{"compound": "otherwise H-covered Si(001)-2×1", "system": "band of the Si-H stretch of SiH bonded to two Si (one mode per cell) at the reacting site after the step Cl* + H* → HCl(g) (with both atoms from the first of two neighbouring top atoms that aren't dimerised (SiH-Cl and SiH-H); each site atom also has an outer H), 2.4 nm² cell", "method": "rev-vdW-DF2", "remark": "the product may have lower forms", "mean length of the stretching bonds [Å]": 1.505}
{"compound": "α-cristobalite SiO2(101) with 4.9 single silanols per nm²", "system": "band of the O-H stretch of hydrogen-bonded OH bonded to Si (the higher in wavenumber of 2 such; one mode per cell) at the reacting site after the step O-SiH2I* + H2O → O-SiH2(OH)* + HI (earlier: SiH2I2 binds at O-H and loses I as HI), 1.6 nm² cell", "method": "r2SCAN+rVV10", "remark": "the product may have lower forms", "mean length of the stretching bonds [Å]": 0.973, "Cartesian force constant between the bond's two atoms (along the bond) [eV/Å²]": 44.3, "hydrogen-bond length from H to O [Å]": 1.97}